Simulation summary

Compound & Space group & Theory & Bulk modulus [GPa] \\
\hline
ZrIrSi & Pnma & DFT (PBEsol) & 219 \\
ordered InP$_{0.6}$As$_{0.4}$ & I-4m2, #119 & PET-OMAD-S (machine-learned potential) & 61 \\
GaAl$_4$P$_2$N$_3$ & C2, #5 & DFT (PBEsol) & 137 \\
RbScZnBr$_4$Cl$_2$ & C2, #5 & SevenNet-l3i5+D3(BJ) (machine-learned potential) & 18 \\
Sr$_3$Hf$_3$Sb$_2$P$_4$ & P-1, #2 & PET-MAD-S 1.6 (machine-learned potential) & 69 \\
TiTa2W3 & Cmm2 & EAM (force field) & 215 \\
ordered Ta$_{0.5}$Nb$_{0.5}$W$_2$ & Cmm2, #35 & DFT (PBEsol) & 273 \\
MoB$_3$ & C2/m, #12 & PET-OMat-S (machine-learned potential) & 272 \\